When Rh vacancy in RhSi (Pnma) is calculated with r²SCAN + transition-state theory with r²SCAN vibrations (remark: this method missed its lab check on diffusion in compounds; a lower path may exist), the log10(D_defect,c / cm² s⁻¹) at 300 °C is -29.6.
We ran r²SCAN + transition-state theory with r²SCAN vibrations on an adatom of silicon on the Fe2P-type Pd2Si(11-21) surface terminated by both Pd and Si atoms (lowest-energy surface reconstruction found within the (1×1) cell) (remark: this method missed its lab check on pure metals' adatoms; the vibrations may not be converged with the k-points; the crystal distorts easily, so it may depend on the cell; may be far off, as the crystal is nearly unstable; the path runs obliquely to this direction) and found that its log10 of the defect diffusion coefficient along [11-2] in cm²/s at 300 °C is -7.7, its decimal logarithm of the thickness-weighted surface mass diffusivity δD in cm³/s at 100 °C, [11-2] direction, in the stoichiometric crystal is -29.7, its decimal logarithm of the thickness-weighted surface mass diffusivity δD in cm³/s at 300 °C, [11-2] direction, in the stoichiometric crystal is -23.0 and its decimal logarithm of the thickness-weighted surface mass diffusivity δD in cm³/s at 400 °C, [11-2] direction, in the stoichiometric crystal is -21.2.
When Al on Re's site paired with one Re vacancy in Re2Al (I4/mmm) is calculated with r²SCAN + transition-state theory with r²SCAN vibrations (remark: this method missed its lab check on diffusion in compounds; uses lower magnetic states in which it wasn't relaxed), the log10 of the basal-plane defect diffusion coefficient in cm²/s at 300 °C is -24.0.
When the silicon adatom on a (101)-oriented, Si-terminated surface of ThSi2-structure LaSi2 (lowest-energy surface reconstruction found within the (1×1) cell) is calculated with r²SCAN + transition-state theory with r²SCAN vibrations (remark: this method missed its lab check on pure metals' adatoms; a lower path may exist), the log10 of the defect diffusion coefficient in cm²/s at 300 °C perpendicular to [010] is -10.4, the log10 of the mass-transfer surface diffusivity δs·Ds in cm^3/s across [010] at 100 °C, stoichiometric composition is -27.3, the log10 of the mass-transfer surface diffusivity δs·Ds in cm^3/s across [010] at 300 °C, stoichiometric composition is -20.6 and the log10 of the mass-transfer surface diffusivity δs·Ds in cm^3/s across [010] at 400 °C, stoichiometric composition is -18.8.
When V_Al-V_Zr divacancy in Al3Zr intermetallic (I4/mmm, tetragonal) (D0_23 structure) is calculated with RPBE + transition-state theory with r²SCAN vibrations (remark: the same calculation in r2SCAN missed its lab check on diffusion in compounds; a lower path may exist), the log10 of the basal-plane defect diffusion coefficient in cm²/s at 300 °C is -18.9.
When the Al adatom on CuAl(11-1) (C2/m phase, Al-terminated) (lowest-energy surface rearrangement found without enlarging the surface cell, lattice angle β = 125°) is calculated with r²SCAN + transition-state theory with r²SCAN vibrations (remark: this method missed its lab check on pure metals' adatoms; its lowest form is Al vacancy plus 2 × Al adatom; a lower form of the defect may exist; this form of the face wouldn't be stable in equilibrium; the path runs obliquely to this direction), the log10 of the defect diffusion coefficient along [1-10] in cm²/s at 300 °C is -10.1.
We ran PBEsol + transition-state theory with r²SCAN vibrations on the Al vacancy on the Al termination of C15-phase Al2Sc(111) (most stable bulk-truncated termination) (remark: the same calculation in r2SCAN missed its lab check on pure metals' adatoms) and found that its log10[D_defect (cm²/s)] at T = 300 °C is -6.1, its log10 of the surface mass-transport diffusivity δD (cm³/s) at 100 °C, stoichiometric crystal is -28.3, its log10 of the surface mass-transport diffusivity δD (cm³/s) at 300 °C, stoichiometric crystal is -21.5 and its log10 of the surface mass-transport diffusivity δD (cm³/s) at 400 °C, stoichiometric crystal is -19.6.
When Li on Al's site paired with one Al vacancy in Al3Li (Pm-3m) is calculated with r²SCAN + transition-state theory with r²SCAN vibrations (remark: this method missed its lab check on diffusion in compounds), the log10 Dd (Dd in cm²/s, diffusivity of the defect itself, T = 300 °C) is -8.7.
We ran PBEsol + transition-state theory with r²SCAN vibrations on Al vacancy in Al3Ni (Pnma) (remark: the same calculation in r2SCAN missed its lab check on diffusion in compounds) and found that its log10(D_defect,c / cm² s⁻¹) at 300 °C is -5.2.
When V_Hf-V_Si divacancy in HfSi (hafnium silicide) (Pnma, orthorhombic) is calculated with PBEsol + transition-state theory with r²SCAN vibrations (remark: the same calculation in r2SCAN missed its lab check on diffusion in compounds), the log₁₀ of the defect's own diffusivity parallel to b (cm²/s, not multiplied by defect concentration) at 300 °C is -16.2.
We ran PBEsol + transition-state theory with r²SCAN vibrations on the Al adatom on the Al/Sc-terminated L1_2 Al3Sc(211) surface (most stable bulk-truncated termination) (remark: the same calculation in r2SCAN missed its lab check on pure metals' adatoms) and found that its log10 of the defect diffusion coefficient in cm²/s at 300 °C perpendicular to [01-1] is -12.1, its log10 of the mass-transfer surface diffusivity δs·Ds in cm^3/s across [01-1] at 100 °C, stoichiometric composition is -30.1, its log10 of the mass-transfer surface diffusivity δs·Ds in cm^3/s across [01-1] at 300 °C, stoichiometric composition is -22.6 and its log10 of the mass-transfer surface diffusivity δs·Ds in cm^3/s across [01-1] at 400 °C, stoichiometric composition is -20.5.
We ran PBEsol + transition-state theory with r²SCAN vibrations on a Nb interstitial (Nb_{i}) in NbSi2 (niobium silicide) (P6_222, hexagonal) (remark: the same calculation in r2SCAN missed its lab check on diffusion in compounds; a lower path may exist) and found that its log10 of the basal-plane defect diffusion coefficient in cm²/s at 300 °C is -11.7.
When V_Al on the Al-terminated D0_22 Al3Ta(101) surface (most stable bulk-truncated termination) is calculated with r²SCAN + transition-state theory with r²SCAN vibrations (remark: this method missed its lab check on pure metals' adatoms; this ideal face wouldn't be stable in equilibrium), the log10 of the defect diffusion coefficient along [010] in cm²/s at 300 °C is -9.3, the decimal logarithm of the thickness-weighted surface mass diffusivity δD in cm³/s at 100 °C, [010] direction, in the stoichiometric crystal is -25.5, the decimal logarithm of the thickness-weighted surface mass diffusivity δD in cm³/s at 300 °C, [010] direction, in the stoichiometric crystal is -20.4 and the decimal logarithm of the thickness-weighted surface mass diffusivity δD in cm³/s at 400 °C, [010] direction, in the stoichiometric crystal is -19.0.
We ran PBEsol + transition-state theory with an assumed prefactor on the Cu adatom on Al-terminated D513 Cu2Al3(0001) (unreconstructed) (remark: the same calculation in r2SCAN missed its lab check on pure metals' adatoms; no saddle was resolved above the path's highest minimum; the saddle point is unconfirmed; another, rearranged cut of this plane is lower; this ideal face wouldn't be stable in equilibrium) and found that its log10[D_defect (cm²/s)] at T = 300 °C is -12.8, its log10 of the surface mass-transport diffusivity δD (cm³/s) at 100 °C, stoichiometric crystal is -29.4, its log10 of the surface mass-transport diffusivity δD (cm³/s) at 300 °C, stoichiometric crystal is -22.3 and its log10 of the surface mass-transport diffusivity δD (cm³/s) at 400 °C, stoichiometric crystal is -20.3.
When aluminum-on-copper-site plus copper monovacancy pair in Cu3Al intermetallic (Pmmn, orthorhombic) (a < b setting) is calculated with RPBE + transition-state theory with r²SCAN vibrations (remark: the same calculation in r2SCAN missed its lab check on diffusion in compounds; a lower path may exist), the log10(D_defect,c / cm² s⁻¹) at 300 °C is -9.4.
When an Al interstitial (Al_{i}) in Al3Ti intermetallic (I4/mmm, tetragonal) (TiAl3 prototype, Pearson symbol tI8) is calculated with r²SCAN + transition-state theory with r²SCAN vibrations (remark: this method missed its lab check on diffusion in compounds), the log10 of the basal-plane defect diffusion coefficient in cm²/s at 300 °C is -11.9.
We ran PBEsol + transition-state theory with r²SCAN vibrations on an adatom of nickel on the CsCl-type NiAl(110) surface terminated by both Al and Ni atoms (unreconstructed) (remark: the same calculation in r2SCAN missed its lab check on pure metals' adatoms) and found that its log10 of the defect diffusion coefficient along [001] in cm²/s at 300 °C is -7.1, its decimal logarithm of the thickness-weighted surface mass diffusivity δD in cm³/s at 100 °C, [001] direction, in the stoichiometric crystal is -37.8, its decimal logarithm of the thickness-weighted surface mass diffusivity δD in cm³/s at 300 °C, [001] direction, in the stoichiometric crystal is -28.2 and its decimal logarithm of the thickness-weighted surface mass diffusivity δD in cm³/s at 400 °C, [001] direction, in the stoichiometric crystal is -25.5.
When the Ru surface vacancy on CsCl-structured RuSi(110) with mixed Ru–Si termination (unreconstructed) is calculated with PBEsol + transition-state theory with r²SCAN vibrations (remark: the same calculation in r2SCAN missed its lab check on pure metals' adatoms), the log10 of the defect diffusion coefficient along [001] in cm²/s at 300 °C is -20.9, the decimal logarithm of the thickness-weighted surface mass diffusivity δD in cm³/s at 100 °C, [001] direction, in the stoichiometric crystal is -44.2, the decimal logarithm of the thickness-weighted surface mass diffusivity δD in cm³/s at 300 °C, [001] direction, in the stoichiometric crystal is -32.6 and the decimal logarithm of the thickness-weighted surface mass diffusivity δD in cm³/s at 400 °C, [001] direction, in the stoichiometric crystal is -29.3.
We ran PBEsol + transition-state theory with r²SCAN vibrations on the Al vacancy on Al-terminated θ-CuAl2(211) (most stable bulk-truncated termination) (remark: the same calculation in r2SCAN missed its lab check on pure metals' adatoms; this ideal face wouldn't be stable in equilibrium) and found that its log10 of the defect diffusion coefficient in cm²/s at 300 °C perpendicular to [-111] is -7.1, its log10 of the mass-transfer surface diffusivity δs·Ds in cm^3/s across [-111] at 100 °C, stoichiometric composition is -23.9, its log10 of the mass-transfer surface diffusivity δs·Ds in cm^3/s across [-111] at 300 °C, stoichiometric composition is -18.8 and its log10 of the mass-transfer surface diffusivity δs·Ds in cm^3/s across [-111] at 400 °C, stoichiometric composition is -17.4.
We ran r²SCAN + transition-state theory with r²SCAN vibrations on a Ti interstitial (Ti_{i}) in Al2Ti intermetallic (Cmmm, orthorhombic) (a < b setting) (remark: this method missed its lab check on diffusion in compounds; a lower path may exist; may not be converged with the cell's size; uses lower magnetic states in which it wasn't relaxed) and found that its log10(D_defect,c / cm² s⁻¹) at 300 °C is -13.4.
We ran PBEsol + transition-state theory with r²SCAN vibrations on a vacant Si site on the Sc/Si-terminated (001) facet of ScSi (structure type CrB) (unreconstructed) (remark: the same calculation in r2SCAN missed its lab check on pure metals' adatoms) and found that its log10 of the defect diffusion coefficient along [100] in cm²/s at 300 °C is -14.7, its decimal logarithm of the thickness-weighted surface mass diffusivity δD in cm³/s at 100 °C, [100] direction, in the stoichiometric crystal is -40.9, its decimal logarithm of the thickness-weighted surface mass diffusivity δD in cm³/s at 300 °C, [100] direction, in the stoichiometric crystal is -30.0 and its decimal logarithm of the thickness-weighted surface mass diffusivity δD in cm³/s at 400 °C, [100] direction, in the stoichiometric crystal is -27.0.
When an Al vacancy (V_{Al}) in Mo3Al intermetallic (Pm-3n, cubic) is calculated with r²SCAN + transition-state theory with r²SCAN vibrations (remark: this method missed its lab check on diffusion in compounds), the log10 Dd (Dd in cm²/s, diffusivity of the defect itself, T = 300 °C) is -34.5.
When the Ru vacancy on Ru/Si-terminated Pnma Ru2Si(010) (unreconstructed) is calculated with r²SCAN + transition-state theory with r²SCAN vibrations (remark: this method missed its lab check on pure metals' adatoms; a lower path may exist; may include the magnetism of the slab's underside; uses lower magnetic states in which it wasn't relaxed; this ideal face wouldn't be stable in equilibrium), the log10 of the defect diffusion coefficient in cm²/s at 300 °C perpendicular to [100] is -20.1, the log10 of the mass-transfer surface diffusivity δs·Ds in cm^3/s across [100] at 100 °C, stoichiometric composition is -48.9, the log10 of the mass-transfer surface diffusivity δs·Ds in cm^3/s across [100] at 300 °C, stoichiometric composition is -34.8 and the log10 of the mass-transfer surface diffusivity δs·Ds in cm^3/s across [100] at 400 °C, stoichiometric composition is -31.0.
When an adatom of silicon on the CrB-type CaSi(001) surface terminated by both Ca and Si atoms (unreconstructed) is calculated with PBEsol + transition-state theory with r²SCAN vibrations (remark: the same calculation in r2SCAN missed its lab check on pure metals' adatoms; this ideal face wouldn't be stable in equilibrium), the log10 of the defect diffusion coefficient along [100] in cm²/s at 300 °C is -13.5.
When a Si vacancy (V_{Si}) in YSi (yttrium silicide) (Cmcm, orthorhombic) is calculated with RPBE + transition-state theory with r²SCAN vibrations (remark: the same calculation in r2SCAN missed its lab check on diffusion in compounds), the log10(D_defect,c / cm² s⁻¹) at 300 °C is -9.3.
We ran r²SCAN + transition-state theory with r²SCAN vibrations on Pd-Al divacancy in PdAl (P213) (remark: this method missed its lab check on diffusion in compounds) and found that its log10 Dd (Dd in cm²/s, diffusivity of the defect itself, T = 300 °C) is -10.0.
We ran RPBE + transition-state theory with r²SCAN vibrations on the Al vacancy on Al-terminated fluorite PtAl2(111) (most stable bulk-truncated termination) (remark: the same calculation in r2SCAN missed its lab check on pure metals' adatoms) and found that its log10[D_defect (cm²/s)] at T = 300 °C is -9.3, its log10 of the surface mass-transport diffusivity δD (cm³/s) at 100 °C, stoichiometric crystal is -32.4, its log10 of the surface mass-transport diffusivity δD (cm³/s) at 300 °C, stoichiometric crystal is -24.2 and its log10 of the surface mass-transport diffusivity δD (cm³/s) at 400 °C, stoichiometric crystal is -21.9.
When tungsten-on-aluminum-site plus aluminum monovacancy pair in Al5W intermetallic (P6_322, hexagonal) is calculated with PBEsol + transition-state theory with r²SCAN vibrations (remark: the same calculation in r2SCAN missed its lab check on diffusion in compounds; a lower path may exist), the log10(D_defect,c / cm² s⁻¹) at 300 °C is -22.0.
We ran PBEsol + transition-state theory with r²SCAN vibrations on titanium-on-silicon-site plus silicon monovacancy pair in TiSi (titanium silicide) (Pnma, orthorhombic) (remark: the same calculation in r2SCAN missed its lab check on diffusion in compounds) and found that its log₁₀ of the defect's own diffusivity parallel to b (cm²/s, not multiplied by defect concentration) at 300 °C is -14.8.
When the Ti adatom on Si-terminated C49 TiSi2(010) (ideal cut, lowest-energy termination) is calculated with r²SCAN + transition-state theory with r²SCAN vibrations (remark: this method missed its lab check on pure metals' adatoms; its lowest form is Si vacancy plus Ti on Si's site plus 2 × Si adatom; a lower path may exist; this ideal face wouldn't be stable in equilibrium), the log10 of the defect diffusion coefficient in cm²/s at 300 °C perpendicular to [100] is -10.1, the log10 of the mass-transfer surface diffusivity δs·Ds in cm^3/s across [100] at 100 °C, stoichiometric composition is -33.2, the log10 of the mass-transfer surface diffusivity δs·Ds in cm^3/s across [100] at 300 °C, stoichiometric composition is -25.5 and the log10 of the mass-transfer surface diffusivity δs·Ds in cm^3/s across [100] at 400 °C, stoichiometric composition is -23.3.
When a Si vacancy (V_{Si}) in IrSi (iridium silicide) (Pnma, orthorhombic) is calculated with PBEsol + transition-state theory with r²SCAN vibrations (remark: the same calculation in r2SCAN missed its lab check on diffusion in compounds; the perfect crystal would probably distort at 0 K; a lower path may exist; the crystal distorts easily, so it may depend on the cell; an unusually small prefactor, for which the harmonic approximation is untested), the log10(D_defect,c / cm² s⁻¹) at 300 °C is -16.7.
When an Y interstitial (Y_{i}) in Al3Y intermetallic (P6_3/mmc, hexagonal) is calculated with PBEsol + transition-state theory with r²SCAN vibrations (remark: the same calculation in r2SCAN missed its lab check on diffusion in compounds; a lower path may exist), the log10 of the basal-plane defect diffusion coefficient in cm²/s at 300 °C is -15.4.